Relaxed structures from a DFT study of one H2O molecule in amorphous GeSe

They can include metastable forms, forms that only their symmetry keeps from distorting, and reference structures, such as a clean host or a free molecule. Many lattices were held, and may come from another functional. Learned potentials proposed many of the starting structures, and made any amorphous part.

A cell of the film with one added H2O (52 Ge, 2 H, 1 O and 52 Se atoms), relaxed in r2SCAN+rVV10:
107
Lattice="14.1155 0.3093 -0.1191 0.3107 13.9028 0.3472 -0.1155 0.3459 13.9422" pbc="T T T"
H 9.421 10.398 0.178
O 10.242 10.893 0.35
Se 11.09 13.853 0.436
Ge 12.866 8.266 0.473
Ge 10.98 2.238 0.807
Se 4.287 5.109 0.848
Ge 9.56 7.008 0.823
Se 11.753 6.128 0.927
Se 0.434 10.826 0.883
Se 6.703 0.703 1.058
Se 0.856 7.201 1.456
Ge 5.392 11.554 1.498
Ge 13.284 2.289 1.694
Se 7.585 5.959 1.789
Ge 7.134 3.345 1.852
Ge 3.892 9.627 2.077
Ge 1.803 13.376 2.168
Se 2.969 1.526 2.285
Ge 11.63 9.445 2.349
Ge 9.777 12.659 2.303
Se 0.323 3.969 2.403
Ge 1.462 9.309 2.439
Se 9.39 8.714 2.468
Ge 9.43 2.694 2.607
Ge 6.784 12.897 3.211
Se 4.829 7.761 3.26
Se 11.774 11.596 3.321
Se 13.548 0.727 3.5
Ge 5.429 2.959 3.672
Se 9.716 0.67 3.798
Se 10.533 4.399 3.846
Ge 4.586 0.505 3.857
Se 3.16 11.942 3.901
Ge 2.09 2.807 4.215
Se 3.777 4.56 4.312
Se 12.519 8.12 4.312
Ge 0.494 9.044 4.743
Se 7.365 10.071 4.702
Ge 13.889 2.519 5.208
Se 7.197 3.604 5.151
Ge 5.537 8.627 5.351
Ge 11.318 2.987 5.672
Ge 7.734 1.061 5.839
Se 9.055 7.078 5.841
Ge 10.744 9.333 5.847
Se 1.988 7.589 5.87
Se 14.122 11.307 5.856
Se 3.657 1.24 6.013
Ge 2.273 11.726 6.079
Ge 6.696 6.87 6.725
Ge 3.964 10.033 6.763
Ge 7.59 10.859 6.912
Se -0.022 0.403 7.091
Ge 5.93 4.463 7.096
Se 12.123 5.005 7.093
Se 9.373 12.473 7.119
Se 9.526 2.22 7.32
Se 5.483 11.853 7.347
Se 2.284 4.83 7.665
Ge 9.991 5.989 7.782
Ge 2.723 13.549 7.786
Ge 0.8 6.8 7.974
Se 12.02 9.059 7.961
Ge 8.319 4.189 8.056
Se 6.454 0.658 8.236
Ge 8.225 9.331 8.763
Se 6.382 7.8 8.962
Ge 13.894 1.912 9.114
Ge 10.289 7.992 9.212
Ge 3.229 9.715 9.172
Ge 8.468 13.05 9.3
Ge 12.261 3.877 9.486
Se 1.04 10.867 9.562
Ge 5.523 2.571 9.746
Ge 12.094 12.53 9.794
Ge 1.985 4.142 9.881
Se 2.047 1.808 10.035
Se 2.427 7.677 10.177
Se 7.686 3.995 10.383
Se 8.178 10.992 10.51
Se 13.996 5.269 10.598
Se 10.142 14.141 10.579
Se 4.487 11.103 10.7
Se 13.609 14.097 11.001
Se 3.922 4.702 11.198
Ge 0.737 9.109 11.315
Ge 2.336 12.474 11.264
Se 5.608 0.738 11.404
Ge 10.864 7.024 11.455
Ge 12.497 8.942 11.86
Se 12.275 11.325 11.972
Ge 8.662 2.696 12.208
Ge 5.575 9.418 12.315
Se 8.958 8.131 12.578
Se 10.661 3.877 12.76
Ge 8.791 14.038 12.871
Ge 1.814 10.625 12.965
Ge 3.225 3.795 13.37
Se 6.75 3.803 13.384
H 10.598 11.321 13.432
Ge 4.628 1.486 13.473
Ge 6.146 6.315 13.523
Ge 0.676 4.121 13.739
Se 3.507 8.997 13.721
Se 0.181 1.662 13.752
Se 6.755 10.962 13.86
Se 3.652 13.239 14.163

A cell of the film with one added H2O (52 Ge, 2 H, 1 O and 52 Se atoms), relaxed in r2SCAN+rVV10:
107
Lattice="14.1155 0.3093 -0.1191 0.3107 13.9028 0.3472 -0.1155 0.3459 13.9422" pbc="T T T"
Se 10.881 13.676 0.392
Ge 12.908 8.249 0.499
Ge 10.991 2.044 0.709
Ge 9.527 7.148 0.693
Se 4.181 5.082 0.892
Se 11.662 6.175 0.935
Se 0.451 10.826 0.909
Se 6.783 0.703 1.065
Ge 13.298 2.019 1.538
Ge 5.443 11.506 1.453
Se 0.852 7.141 1.564
Se 0.26 3.781 1.821
Ge 7.316 3.608 1.873
Se 7.629 6.119 1.9
Se 9.419 9.197 1.933
Ge 3.884 9.649 2.123
Ge 1.909 13.301 2.275
Se 2.914 1.57 2.395
Ge 11.718 9.463 2.353
Ge 9.737 12.638 2.435
Ge 9.543 2.677 2.547
Ge 1.461 9.291 2.456
Ge 6.852 12.828 3.151
Se 4.799 7.757 3.278
Se 11.861 11.64 3.268
Se 13.596 0.676 3.499
Ge 5.558 3.06 3.578
Ge 4.762 0.618 3.727
Se 9.722 0.651 3.765
Se 10.689 4.325 3.803
H 0.091 5.41 3.897
Se 3.34 11.842 3.985
Se 3.845 4.56 4.356
Se 12.485 8.154 4.353
Ge 2.354 2.676 4.571
Se 7.406 10.04 4.668
O 0.435 5.127 4.76
Ge 0.486 9.121 4.762
Ge 13.957 2.632 5.039
H 1.02 5.859 5.043
Se 7.271 3.585 5.166
Ge 5.541 8.652 5.346
Ge 11.375 2.918 5.693
Se 9.09 7.101 5.796
Se 14.149 11.415 5.833
Ge 7.72 1.05 5.927
Se 2.016 7.758 5.948
Ge 10.729 9.362 5.88
Se 3.836 1.218 6.014
Ge 2.331 11.748 6.119
Ge 6.718 6.882 6.68
Ge 3.986 10.034 6.816
Ge 7.629 10.847 6.881
Se 0.096 0.561 7.023
Ge 5.936 4.485 7.044
Se 12.122 4.996 7.05
Se 9.389 12.482 7.127
Se 9.529 2.226 7.364
Se 5.541 11.829 7.398
Se 2.36 4.9 7.705
Ge 9.994 5.976 7.739
Ge 2.749 13.607 7.807
Se 12.047 9.043 7.959
Ge 8.306 4.195 8.051
Ge 0.761 6.806 8.056
Se 6.437 0.703 8.251
Ge 8.26 9.321 8.743
Se 6.417 7.784 8.926
Ge 13.801 1.919 9.115
Ge 10.315 7.955 9.19
Ge 3.196 9.727 9.215
Ge 8.421 13.046 9.29
Ge 12.217 3.958 9.444
Se 1.061 10.971 9.569
Ge 5.482 2.712 9.763
Ge 1.951 4.197 9.895
Ge 11.888 12.415 9.956
Se 1.897 1.876 10.182
Se 2.289 7.715 10.234
Se 7.672 4.078 10.398
Se 13.94 5.472 10.413
Se 8.175 10.976 10.487
Se 10.042 14.151 10.613
Se 4.489 11.109 10.733
Se 13.531 14.034 10.931
Se 3.915 4.683 11.239
Ge 0.638 9.222 11.328
Ge 2.393 12.5 11.323
Se 5.532 0.823 11.37
Ge 10.926 6.998 11.431
Ge 12.397 9.049 11.928
Ge 8.616 2.704 12.19
Se 11.896 11.352 12.216
Ge 5.535 9.37 12.31
Se 8.805 7.838 12.379
Se 10.737 3.703 12.675
Ge 8.563 14.044 12.86
Ge 1.818 10.646 12.988
Ge 0.644 3.576 13.355
Ge 3.234 3.692 13.412
Se 6.778 3.896 13.443
Ge 4.694 1.482 13.528
Ge 6.038 6.385 13.644
Se 0.246 1.128 13.739
Se 3.469 8.998 13.734
Se 6.795 10.86 13.847
Se 3.71 13.249 14.194

A cell of the film with one added H2O (52 Ge, 2 H, 1 O and 52 Se atoms), relaxed in r2SCAN+rVV10:
107
Lattice="14.1155 0.3093 -0.1191 0.3107 13.9028 0.3472 -0.1155 0.3459 13.9422" pbc="T T T"
Se 10.91 13.735 0.368
Ge 12.93 8.255 0.499
Ge 9.522 7.146 0.642
Ge 10.934 2.112 0.709
Se 4.152 5.146 0.792
Se 0.414 10.793 0.799
Se 11.652 6.187 0.946
Se 6.718 0.722 1.012
Ge 5.411 11.528 1.403
Ge 13.226 2.147 1.595
Ge 7.224 3.609 1.821
Se 7.606 6.121 1.832
Se 0.793 7.164 1.76
Se 9.386 9.2 1.864
Se 0.19 3.879 2.15
Ge 3.863 9.667 2.068
Ge 1.81 13.345 2.174
Se 2.869 1.566 2.326
Ge 11.681 9.46 2.319
Ge 1.437 9.363 2.443
Ge 9.713 12.65 2.362
Ge 9.439 2.69 2.518
Ge 6.82 12.845 3.099
Se 4.779 7.765 3.208
Se 11.8 11.634 3.256
Se 13.537 0.699 3.482
Ge 5.467 3.037 3.526
Ge 4.683 0.569 3.681
Se 9.652 0.656 3.722
Se 10.585 4.326 3.788
Se 3.232 11.941 3.874
Se 3.756 4.549 4.287
Se 12.437 8.146 4.325
Ge 2.294 2.642 4.503
Se 7.396 10.029 4.612
Ge 0.444 9.101 4.725
Ge 13.905 2.609 5.046
Se 7.188 3.57 5.109
Ge 5.529 8.637 5.279
Ge 11.294 2.875 5.626
Se 9.069 7.09 5.763
Se 1.954 7.609 5.77
Ge 10.708 9.364 5.849
Se 14.114 11.362 5.844
Ge 7.654 1.038 5.858
Se 3.782 1.193 5.957
Ge 2.288 11.733 6.03
Ge 6.695 6.873 6.63
Ge 3.961 10.033 6.709
Ge 7.605 10.833 6.827
Se 0.027 0.496 6.984
Ge 5.891 4.485 7.005
Se 12.074 4.912 7.017
Se 9.349 12.487 7.082
Se 9.463 2.205 7.3
Se 5.508 11.835 7.279
Se 2.291 4.782 7.578
Ge 9.973 5.965 7.705
Ge 2.702 13.565 7.747
Ge 0.731 6.738 7.821
Se 12.04 9.038 7.92
Ge 8.268 4.195 7.994
Se 6.382 0.678 8.211
Ge 8.248 9.309 8.689
Se 6.394 7.785 8.868
Ge 13.783 1.813 9.098
Ge 3.143 9.769 9.077
Ge 10.318 7.949 9.156
Ge 8.39 13.038 9.248
Ge 12.132 3.795 9.39
Se 1.043 10.98 9.494
Ge 5.465 2.651 9.707
Ge 1.9 4.095 9.781
Se 2.291 7.705 9.957
Ge 11.843 12.367 9.958
Se 1.908 1.778 10.083
Se 7.63 4.046 10.336
Se 13.872 5.278 10.333
Se 8.149 10.963 10.435
Se 4.451 11.084 10.633
Se 10.02 14.148 10.565
Se 13.521 13.95 10.95
Se 3.789 4.697 11.169
Ge 2.305 12.465 11.21
Se 5.522 0.794 11.348
Ge 0.658 9.03 11.282
Ge 10.943 6.992 11.397
Ge 12.384 9.048 11.915
Ge 8.589 2.723 12.162
H 0.683 6.224 12.187
Ge 5.528 9.391 12.231
Se 11.755 11.307 12.207
Se 8.809 7.82 12.324
O 0.852 7.089 12.61
Se 10.674 3.776 12.675
Ge 8.575 14.058 12.836
Ge 1.788 10.591 12.875
H 1.585 6.991 13.249
Ge 3.177 3.726 13.365
Se 6.721 3.9 13.382
Ge 4.623 1.479 13.475
Ge 0.602 3.881 13.623
Ge 6.054 6.404 13.564
Se 0.152 1.438 13.696
Se 3.467 9.013 13.695
Se 6.755 10.92 13.763
Se 3.649 13.25 14.15

A cell of the film with one added H2O (52 Ge, 2 H, 1 O and 52 Se atoms), relaxed in r2SCAN+rVV10:
107
Lattice="14.1155 0.3093 -0.1191 0.3107 13.9028 0.3472 -0.1155 0.3459 13.9422" pbc="T T T"
Ge 12.924 8.262 0.486
Se 11.051 13.811 0.524
Ge 9.56 7.131 0.74
Ge 11.031 2.191 0.881
Se 4.268 5.109 0.948
Se 0.514 10.841 0.875
Se 11.71 6.196 0.986
Se 6.74 0.74 1.133
Se 0.93 7.147 1.348
Ge 5.433 11.554 1.461
Ge 13.315 2.261 1.814
Ge 7.264 3.556 1.954
Se 7.703 6.082 1.987
Se 9.467 9.173 1.984
Ge 3.925 9.635 2.063
Ge 1.866 13.354 2.21
Se 2.986 1.536 2.373
Ge 1.505 9.247 2.372
Ge 11.771 9.449 2.363
Ge 9.802 12.681 2.465
Se 0.29 3.961 2.551
Ge 9.499 2.691 2.679
Se 4.895 7.77 3.22
Ge 6.787 12.873 3.212
Se 11.892 11.602 3.34
Se 13.596 0.67 3.59
Ge 5.515 3.029 3.688
Ge 4.701 0.602 3.879
Se 9.754 0.653 3.87
Se 10.674 4.335 3.935
Se 3.22 11.826 3.854
Se 12.505 8.016 4.289
Ge 2.148 2.787 4.357
Se 3.845 4.566 4.406
Ge 0.515 8.925 4.653
Se 7.433 10.042 4.683
Se 7.257 3.591 5.228
Ge 13.929 2.41 5.334
Ge 5.589 8.619 5.325
Se 2.087 7.403 5.613
Ge 10.616 9.316 5.658
Ge 11.368 2.928 5.798
Se 9.094 7.037 5.84
Ge 7.713 1.04 5.946
Se 14.21 11.102 5.902
Ge 2.328 11.626 6.022
Se 3.693 1.219 6.051
Ge 6.715 6.856 6.71
Ge 4.03 9.998 6.789
Ge 7.621 10.86 6.896
Se -0.01 0.202 7.131
Ge 5.948 4.47 7.133
Se 12.169 4.926 7.242
Se 9.375 12.503 7.154
Se 5.51 11.838 7.337
Se 9.524 2.219 7.406
Se 2.35 4.749 7.711
Ge 0.954 6.759 7.684
Ge 2.764 13.436 7.748
Ge 10.04 6.013 7.833
Se 11.773 9.372 7.843
Ge 8.343 4.224 8.12
Se 6.428 0.658 8.291
H 13.069 7.627 8.836
Ge 8.175 9.334 8.764
Se 6.33 7.802 8.929
Ge 13.977 1.687 9.163
Ge 10.261 8.084 9.198
Ge 3.187 9.727 9.2
Ge 8.448 13.05 9.342
Ge 12.277 3.567 9.553
Se 1.039 10.963 9.572
Ge 5.578 2.649 9.815
O 12.975 7.37 9.773
Se 2.212 1.624 9.888
Ge 2.051 3.968 9.916
H 13.478 6.541 9.924
Ge 11.948 12.456 10.149
Se 2.276 7.719 10.193
Se 7.727 4.051 10.462
Se 8.179 10.983 10.521
Se 4.504 11.113 10.678
Se 10.063 14.195 10.663
Se 14.079 4.723 10.862
Se 13.637 14.008 11.185
Se 3.918 4.669 11.252
Ge 0.622 9.208 11.323
Ge 2.36 12.485 11.309
Ge 10.89 7.117 11.423
Se 5.669 0.806 11.47
Ge 12.35 9.136 11.98
Ge 8.676 2.746 12.313
Ge 5.631 9.45 12.285
Se 11.736 11.394 12.372
Se 8.757 7.876 12.478
Se 10.727 3.846 12.844
Ge 1.86 10.61 12.955
Ge 8.693 14.085 12.968
Ge 3.26 3.777 13.462
Se 6.802 3.925 13.503
Ge 4.677 1.506 13.559
Ge 6.144 6.434 13.74
Se 3.558 9.001 13.676
Se 6.822 10.985 13.849
Se 0.215 1.677 13.865
Ge 0.721 4.127 13.911
Se 3.679 13.282 14.181

A cell of the film with one added H2O (52 Ge, 2 H, 1 O and 52 Se atoms), relaxed in r2SCAN+rVV10:
107
Lattice="14.0916 0.0484 0.2731 0.0524 14.2498 0.4409 0.2779 0.4466 14.1601" pbc="T T T"
Se 13.74 0.668 0.408
Se 3.029 1.827 0.377
Se 6.14 2.315 0.424
Ge 3.397 6.939 0.491
Se 10.529 6.475 0.565
Ge 0.875 6.532 0.817
Ge 0.809 2.585 0.868
Se 8.715 13.661 0.927
Ge 8.197 3.403 1.231
Se 2.177 10.794 1.369
Se 11.502 3.421 1.737
Ge 8.89 1.145 2.031
Ge 3.497 8.925 2.138
Se 3.917 5.132 2.252
Ge 8.609 11.714 2.439
Ge 4.577 1.641 2.463
Ge 6.184 6.425 2.567
Se 5.66 9.823 2.716
Se 4.572 13.42 2.66
Ge 13.299 6.623 3.013
Se 12.715 8.926 3.036
Ge 11.06 1.503 3.119
Se 0.628 2.662 3.246
Se 0.721 13.102 3.175
Se 7.498 4.348 3.418
Se 8.984 8.034 3.453
Ge 11.624 4.892 3.584
Ge 13.34 0.67 3.741
Ge 6.641 12.892 3.672
Se 7.432 0.824 3.982
Se 10.412 12.534 4.041
Ge 9.376 5.789 4.156
Se 2.355 8.482 4.256
Se 0.271 5.983 4.886
Se 5.858 6.808 5.044
Ge 5.827 9.443 5.096
Se 3.12 0.708 5.169
Se 10.417 2.086 5.338
Ge 12.069 8.904 5.343
Ge 3.438 6.213 5.408
Ge 12.874 3.91 5.54
Ge 8.321 9.231 5.461
Ge 1.376 13.226 5.467
Ge 10.339 10.694 5.603
Se 6.262 12.142 5.96
Ge 3.527 9.584 6.084
Ge 9.232 14.116 6.108
Se 13.897 10.292 6.151
Se 13.5 14.438 6.527
Ge 9.08 5.747 6.588
Ge 1.641 2.219 6.761
Ge 12.991 7.168 7.012
Ge 2.611 11.743 7.075
Ge 4.454 13.45 7.072
Se 11.385 5.2 7.238
Se 8.926 7.975 7.386
Se 3.601 3.713 7.615
Se 3.613 7.658 7.557
Se 7.386 0.702 7.816
Se 10.639 11.67 7.782
Ge 7.568 4.127 7.876
O 6.211 9.689 8.053
Ge 12.891 10.898 8.214
Se 1.689 0.516 8.627
Ge 1.465 6.666 8.595
H 5.958 8.925 8.595
H 6.006 10.477 8.599
Ge 4.978 0.453 8.771
Se 10.996 0.54 8.809
Ge 1.038 11.296 8.987
Se 13.572 3.631 9.145
Ge 9.515 3.932 9.499
Se 6.578 5.768 9.539
Ge 0.798 8.868 9.642
Se 12.48 8.98 9.595
Ge 8.76 0.559 9.683
Ge 11.535 2.622 9.84
Ge 3.02 3.774 9.914
Se 5.133 12.26 9.884
Ge 1.048 2.249 10.117
Ge 8.848 9.629 10.428
Se 10.346 5.929 10.534
Se 2.704 5.984 10.643
Ge 8.29 7.128 10.737
Se 8.402 2.492 11.232
Se 4.596 2.573 11.191
Ge 0.862 12.093 11.382
Se 8.822 12.868 11.488
Ge 6.43 4.142 11.587
Ge 6.583 12.073 11.719
Ge 1.126 9.67 11.963
Se 6.895 9.751 11.972
Se 12.943 13.296 12.121
Ge 13.693 1.246 12.204
Se 11.678 2.447 12.212
Se 3.501 9.647 12.257
Se 10.467 9.565 12.438
Se 2.539 13.439 12.357
Ge 12.056 7.579 12.618
Se 7.623 6.646 13.102
Ge 9.635 5.075 13.439
Ge 3.628 11.704 13.529
Se 0.727 4.94 13.657
Se 5.758 12.743 13.85
Ge 4.573 4.426 14.066
Se 13.924 8.816 14.092
Ge 8.866 8.667 14.207

A cell of the film with one added H2O (52 Ge, 2 H, 1 O and 52 Se atoms), relaxed in r2SCAN+rVV10:
107
Lattice="14.0916 0.0484 0.2731 0.0524 14.2498 0.4409 0.2779 0.4466 14.1601" pbc="T T T"
Se 13.57 0.588 0.412
Se 2.882 1.519 0.438
Se 6.055 2.192 0.365
Ge 0.826 6.429 0.715
Ge 3.365 6.834 0.685
Ge 0.712 2.473 0.854
O 10.553 10.077 0.947
Se 8.609 13.589 1.034
Ge 8.083 3.395 1.176
Se 2.093 10.834 1.378
H 11.168 9.682 1.604
Se 11.408 3.4 1.72
Ge 8.793 1.145 2.062
Ge 3.355 8.934 2.18
Ge 4.521 1.6 2.459
Se 5.594 9.764 2.606
Ge 8.517 11.694 2.609
Se 3.674 5.264 2.665
Ge 6.048 6.41 2.652
Se 4.527 13.365 2.821
Ge 13.25 6.553 2.892
Se 12.88 8.916 3.029
Ge 10.981 1.502 3.145
Se 0.542 2.688 3.219
Se 0.767 13.2 3.198
Se 7.434 4.336 3.412
Se 8.977 8.02 3.352
Ge 11.543 4.885 3.552
Ge 13.286 0.691 3.768
Ge 6.608 12.917 3.865
Se 7.377 0.884 4.062
Ge 9.309 5.791 4.125
Se 10.403 12.57 4.076
Se 2.378 8.489 4.433
Se 0.295 5.928 4.711
Ge 5.834 9.32 4.944
Ge 3.296 6.151 5.071
Se 5.821 6.826 5.126
Se 3.201 0.823 5.283
Ge 12.161 8.943 5.331
Ge 8.331 9.288 5.328
Se 10.386 2.127 5.37
Ge 12.822 3.936 5.511
Ge 1.431 13.363 5.482
Ge 10.375 10.704 5.587
Se 13.48 0.273 6.116
Se 13.906 10.444 6.072
Ge 3.693 9.686 6.167
Se 6.292 12.228 6.171
Ge 9.167 14.158 6.186
Ge 9.078 5.815 6.572
Ge 1.734 2.309 6.852
Ge 13.147 7.184 6.938
Ge 2.634 11.82 7.031
Se 11.415 5.332 7.219
Ge 4.456 13.51 7.212
Se 8.805 8.055 7.316
Se 3.769 3.591 7.795
Ge 7.595 4.133 7.82
Se 10.643 11.623 7.801
Se 7.344 0.757 7.902
Se 4.133 8.311 8.029
Ge 12.928 10.903 8.182
Ge 2.066 6.883 8.316
Se 1.627 0.551 8.663
Se 11.006 0.57 8.782
Ge 1.084 11.297 8.925
Se 13.566 3.711 9.213
Se 12.604 8.851 9.401
Ge 5.065 14.529 9.436
Ge 9.513 3.955 9.473
Se 6.532 5.72 9.509
Ge 0.939 8.848 9.482
Ge 8.786 0.57 9.708
Ge 11.536 2.655 9.822
Se 5.328 12.066 9.859
Ge 2.981 3.817 9.992
Ge 1.007 2.269 10.167
Ge 8.631 9.659 10.378
Se 10.258 5.99 10.502
Se 2.713 6.065 10.601
Ge 8.173 7.16 10.747
Se 8.412 2.539 11.228
Ge 0.893 12.04 11.321
Se 4.548 2.691 11.429
Ge 6.546 4.235 11.58
Se 8.847 12.936 11.576
Ge 6.611 12.106 11.809
Ge 1.223 9.603 11.853
Se 10.571 9.48 12.089
Se 12.946 13.216 12.07
Ge 13.637 1.183 12.195
Se 11.626 2.393 12.187
Se 3.57 9.591 12.34
Se 7.015 9.834 12.256
Se 2.564 13.39 12.296
Ge 12.128 7.447 12.385
Se 7.599 6.726 13.117
Ge 9.544 5.1 13.35
Se 0.762 4.798 13.57
Ge 3.608 11.685 13.555
Ge 4.334 4.003 13.701
Se 13.956 8.71 13.924
Se 5.695 12.81 13.9
Ge 9.183 8.849 14.117
H 11.389 10.937 14.429
Se 10.93 6.869 14.528

A cell of the film with one added H2O (52 Ge, 2 H, 1 O and 52 Se atoms), relaxed in r2SCAN+rVV10:
107
Lattice="14.0916 0.0484 0.2731 0.0524 14.2498 0.4409 0.2779 0.4466 14.1601" pbc="T T T"
Se 13.588 0.601 0.431
Se 2.894 1.521 0.434
Se 6.085 2.167 0.354
Se 10.584 6.404 0.427
Ge 3.369 6.9 0.628
Ge 0.837 6.474 0.744
Ge 0.725 2.491 0.876
Se 8.645 13.609 1.01
Ge 8.123 3.374 1.153
Se 2.102 10.853 1.371
Se 11.432 3.403 1.726
Ge 8.839 1.145 2.054
Ge 3.37 8.958 2.174
Ge 4.557 1.544 2.399
Se 3.744 5.303 2.564
Ge 6.117 6.461 2.623
Se 5.603 9.785 2.638
Ge 8.577 11.716 2.58
Se 4.561 13.332 2.784
Ge 13.257 6.601 2.919
Se 12.722 8.92 2.977
Ge 11.015 1.507 3.152
Se 0.579 2.69 3.244
Se 0.765 13.186 3.214
Se 7.507 4.369 3.362
Se 8.975 8.052 3.363
Ge 11.59 4.896 3.549
Ge 13.313 0.696 3.788
Ge 6.637 12.889 3.843
Se 7.396 0.864 4.033
Ge 9.364 5.827 4.117
Se 10.421 12.586 4.087
H 4.797 3.162 4.307
Se 2.392 8.454 4.387
Se 0.288 5.967 4.748
Ge 3.406 6.051 5.019
Ge 5.818 9.338 4.982
O 4.731 3.662 5.145
Se 5.868 6.825 5.104
Se 3.188 0.775 5.288
Ge 12.12 8.932 5.301
Ge 8.318 9.297 5.347
Se 10.389 2.128 5.368
H 5.615 3.622 5.545
Ge 12.857 3.953 5.513
Ge 1.422 13.331 5.504
Ge 10.366 10.707 5.593
Se 13.477 0.26 6.132
Se 13.896 10.392 6.072
Se 6.295 12.203 6.143
Ge 3.635 9.626 6.164
Ge 9.193 14.159 6.171
Ge 9.1 5.832 6.559
Ge 1.759 2.31 6.875
Ge 13.108 7.207 6.944
Ge 2.618 11.773 7.041
Se 11.412 5.311 7.223
Ge 4.445 13.466 7.202
Se 8.833 8.065 7.328
Ge 7.628 4.154 7.795
Se 10.644 11.641 7.794
Se 7.33 0.731 7.883
Se 3.727 3.625 7.886
Se 4.06 8.208 7.996
Ge 12.918 10.887 8.178
Ge 1.973 6.827 8.377
Se 1.634 0.552 8.683
Se 11.002 0.546 8.785
Ge 1.065 11.271 8.937
Se 13.569 3.689 9.219
Ge 9.539 3.94 9.447
Ge 5.056 14.5 9.423
Se 6.551 5.718 9.479
Ge 0.885 8.829 9.522
Se 12.547 8.884 9.458
Ge 8.773 0.547 9.684
Ge 11.545 2.626 9.827
Se 5.332 12.036 9.837
Ge 2.951 3.817 10.072
Ge 0.999 2.254 10.2
Ge 8.739 9.666 10.411
Se 10.291 5.962 10.49
Se 2.688 6.069 10.671
Ge 8.219 7.151 10.69
Se 8.411 2.528 11.198
Ge 0.87 12.047 11.326
Se 4.562 2.681 11.456
Ge 6.556 4.214 11.542
Se 8.846 12.919 11.567
Ge 6.613 12.074 11.785
Ge 1.171 9.615 11.876
Se 12.934 13.222 12.105
Ge 13.629 1.18 12.215
Se 11.615 2.387 12.196
Se 6.978 9.778 12.176
Se 10.526 9.496 12.257
Se 3.529 9.597 12.317
Se 2.565 13.394 12.274
Ge 12.101 7.478 12.485
Se 7.603 6.685 13.076
Ge 9.585 5.066 13.34
Ge 3.597 11.684 13.535
Se 0.799 4.824 13.604
Ge 4.369 4.002 13.711
Se 5.707 12.775 13.874
Se 13.927 8.744 13.978
Ge 8.95 8.713 14.095

A cell of the film with one added H2O (52 Ge, 2 H, 1 O and 52 Se atoms), relaxed in r2SCAN+rVV10:
107
Lattice="14.0916 0.0484 0.2731 0.0524 14.2498 0.4409 0.2779 0.4466 14.1601" pbc="T T T"
Se 6.057 2.193 0.349
Se 13.548 0.544 0.411
Se 2.877 1.424 0.411
Se 10.732 6.437 0.458
Ge 0.815 6.384 0.749
Ge 0.718 2.409 0.846
Ge 3.333 6.79 0.808
Se 8.605 13.634 0.995
Ge 8.071 3.405 1.178
Se 2.095 10.787 1.352
Se 11.445 3.372 1.719
Ge 8.795 1.16 2.053
Ge 3.363 8.922 2.216
Ge 4.538 1.54 2.44
Ge 8.556 11.712 2.53
Se 5.595 9.74 2.647
Se 3.675 5.235 2.744
Ge 6.061 6.389 2.725
Se 4.545 13.309 2.801
Ge 13.215 6.57 2.894
Se 12.74 8.903 2.942
Ge 10.98 1.483 3.148
Se 0.559 2.658 3.207
Se 0.78 13.18 3.192
Se 7.444 4.307 3.445
Se 8.933 7.983 3.357
Ge 11.558 4.861 3.551
Ge 13.289 0.669 3.761
Ge 6.63 12.87 3.838
Se 7.358 0.855 4.027
Se 10.406 12.57 4.023
Ge 9.324 5.764 4.134
Se 2.365 8.498 4.454
Se 0.289 5.935 4.711
Ge 5.833 9.303 4.994
Ge 3.273 6.165 5.134
Se 5.811 6.808 5.193
Se 3.207 0.818 5.272
Ge 12.134 8.937 5.268
Ge 8.335 9.271 5.333
Se 10.381 2.121 5.369
Ge 12.843 3.918 5.506
Ge 10.366 10.708 5.529
Ge 1.439 13.353 5.475
Se 13.886 10.428 6.04
Se 13.482 0.251 6.108
Ge 3.681 9.69 6.193
Se 6.301 12.214 6.157
Ge 9.138 14.164 6.201
Ge 9.131 5.815 6.579
Ge 1.708 2.29 6.843
Ge 13.125 7.2 6.899
Ge 2.628 11.825 7.044
Se 11.45 5.304 7.217
Ge 4.462 13.51 7.206
Se 8.909 8.072 7.311
Se 10.615 11.666 7.724
Se 3.707 3.61 7.822
Ge 7.628 4.19 7.833
Se 7.356 0.771 7.887
Se 4.047 8.293 8.053
Ge 12.885 10.924 8.132
Ge 1.905 6.949 8.167
Se 1.63 0.502 8.624
Se 10.97 0.517 8.792
Ge 1.028 11.322 8.904
Se 13.54 3.628 9.2
Se 6.694 5.927 9.41
Ge 0.847 8.878 9.426
Se 12.514 8.914 9.405
Ge 5.101 14.516 9.431
Ge 9.49 3.918 9.507
Ge 8.762 0.602 9.742
Ge 11.503 2.597 9.813
Se 5.373 12.047 9.828
Ge 2.844 3.802 9.99
Ge 0.962 2.171 10.157
Se 10.399 5.895 10.545
Se 2.189 6.022 10.488
Ge 8.928 9.752 10.482
Ge 8.424 7.23 10.714
Se 8.331 2.535 11.186
Ge 0.877 12.013 11.318
Se 4.553 2.959 11.429
H 4.197 6.375 11.366
Ge 6.455 4.648 11.576
Se 8.844 12.952 11.602
Ge 1.241 9.575 11.812
Ge 6.635 12.065 11.79
O 5.062 6.403 11.854
Se 12.922 13.15 12.098
Ge 13.597 1.121 12.192
Se 11.591 2.327 12.181
Se 7.092 9.787 12.183
Se 3.591 9.585 12.269
Se 10.698 9.609 12.337
Se 2.564 13.356 12.277
Ge 12.185 7.525 12.48
H 4.862 6.684 12.772
Se 7.839 6.742 13.13
Ge 9.73 5.045 13.421
Ge 3.613 11.644 13.528
Se 0.781 4.758 13.58
Ge 4.259 3.972 13.819
Se 5.706 12.745 13.882
Se 14.036 8.714 13.953
Ge 9.143 8.772 14.167
